Compound & Theory & Remark & Result \\
\hline
a-Si$_{83}$N$_{10}$H$_{7}$ (density 2.191 g/cm³) & r²SCAN+rVV10 & a learned potential made the glass; this method failed its lab check; its conductivities tend to be low & thermal conductivity at 600 K from Allen-Feldman theory 0.726 W/m-K \\
amorphous 43.9Al$_{2}$O$_{3}$–56.1ZrO$_{2}$ (mol%) & r²SCAN+rVV10 & a learned potential made the glass; this method failed its lab check; its conductivities tend to be low & thermal conductivity at 600 K from Allen-Feldman theory 1.43 W/m-K \\
amorphous Si58Al32B10 oxide & r²SCAN+rVV10 & a learned potential made the glass; this method failed its lab check; its conductivities tend to be low & thermal conductivity at 600 K from Allen-Feldman theory 1.13 W/m-K \\
amorphous C81H19 at 2.482 g/cm³ & r²SCAN+rVV10 & a learned potential made the glass; this method failed its lab check; its conductivities tend to be low & thermal conductivity at 600 K from Allen-Feldman theory 2.58 W/m-K \\
amorphous 26.7Al$_{2}$O$_{3}$–34.2HfO$_{2}$–28.8SrO–10.3Y$_{2}$O$_{3}$ (mol%) & r²SCAN+rVV10 & a learned potential made the glass; this method failed its lab check; its conductivities tend to be low & thermal conductivity at 600 K from Allen-Feldman theory 0.900 W/m-K \\
a-Si$_{62}$H$_{24}$N$_{7}$O$_{7}$ (density 2.322 g/cm³) & r²SCAN+rVV10 & a learned potential made the glass; this method failed its lab check; its conductivities tend to be low & thermal conductivity at 600 K from Allen-Feldman theory 0.688 W/m-K \\
amorphous 47.1Al$_{2}$O$_{3}$–52.9ZnO (mol%) & r²SCAN+rVV10 & a learned potential made the glass; this method failed its lab check; its conductivities tend to be low & thermal conductivity at 600 K from Allen-Feldman theory 1.21 W/m-K \\
amorphous 66.7SiO$_{2}$–20P$_{2}$O$_{5}$–13.3K$_{2}$O (mol%) & r²SCAN+rVV10 & a learned potential made the glass; this method failed its lab check; its conductivities tend to be low & thermal conductivity at 100 K from Allen-Feldman theory 0.332 W/m-K; thermal conductivity at 150 K from Allen-Feldman theory 0.438 W/m-K; thermal conductivity at 200 K from Allen-Feldman theory 0.513 W/m-K; thermal conductivity at 250 K from Allen-Feldman theory 0.569 W/m-K; thermal conductivity at 400 K from Allen-Feldman theory 0.672 W/m-K; thermal conductivity at 500 K from Allen-Feldman theory 0.711 W/m-K \\